NaPt3B [P6/mmm]
functional: r2SCAN
spectral reflectance R(λ) at 450 nm: 59 %
spectral reflectance R(λ) at 550 nm: 59 %
spectral reflectance R(λ) at 633 nm: 63 %
spectral reflectance R(λ) at 650 nm: 64 %

La2PdPt3Si4 [P-4m2]
functional: r2SCAN
spectral reflectance R(λ) at 450 nm: 39 %
spectral reflectance R(λ) at 550 nm: 43 %
spectral reflectance R(λ) at 633 nm: 48 %
spectral reflectance R(λ) at 650 nm: 48 %

MgAu5Sb [P4/mmm]
functional: r2SCAN
spectral reflectance R(λ) at 450 nm: 66 %
spectral reflectance R(λ) at 550 nm: 72 %
spectral reflectance R(λ) at 633 nm: 80 %
spectral reflectance R(λ) at 650 nm: 81 %

Mg2ZnGa [P4/mmm]
functional: r2SCAN
spectral reflectance R(λ) at 450 nm: 81 %
spectral reflectance R(λ) at 550 nm: 70 %
spectral reflectance R(λ) at 633 nm: 80 %
spectral reflectance R(λ) at 650 nm: 84 %